DFT results

r2SCAN+rVV10 gives a-Sb13Te49S38 (remark: a learned potential made the glass) a harmonic heat capacity at 100 K of 0.199 J g⁻¹ K⁻¹, a harmonic heat capacity at 150 K of 0.231 J g⁻¹ K⁻¹, a harmonic heat capacity at 200 K of 0.247 J g⁻¹ K⁻¹, a harmonic heat capacity at 250 K of 0.256 J g⁻¹ K⁻¹, a harmonic heat capacity at 300 K of 0.262 J g⁻¹ K⁻¹ and a harmonic heat capacity at 400 K of 0.267 J g⁻¹ K⁻¹.

r2SCAN predicts that amorphous Co66B22W12 alloy (remark: a learned potential made the glass) has a harmonic heat capacity at 500 K of 0.371 J g⁻¹ K⁻¹ and a harmonic heat capacity at 600 K of 0.377 J g⁻¹ K⁻¹.